Calculated properties

When Sc4Hf3ZrFe16 (P-43m, cubic) is calculated with r²SCAN, the mass per unit volume is 8.09 g/cm³, the energy relative to competing phases is 0 meV/atom, the cohesive energy of the solid is 5.03 eV per atom and the electronic density of states at the Fermi level N(EF) is 0.35 per eV per atom.
When YHfRe3Os (P63mc, hexagonal) is calculated with r²SCAN, the mass per unit volume is 15.96 g/cm³, the energy relative to competing phases is 50 meV/atom, the cohesive energy of the solid is 7.21 eV per atom and the electronic density of states at the Fermi level N(EF) is 0.76 per eV per atom.
When KNbN2 (Pbca) is calculated with r²SCAN, the mass per unit volume is 3.65 g/cm³, the energy relative to competing phases is -237 meV/atom and the cohesive energy of the solid is 5.22 eV per atom.
When Hf5AgSn3 (P63/mcm, hexagonal) is calculated with r²SCAN, the mass per unit volume is 11.91 g/cm³, the energy relative to competing phases is 28 meV/atom, the cohesive energy of the solid is 5.30 eV per atom and the electronic density of states at the Fermi level N(EF) is 0.62 per eV per atom.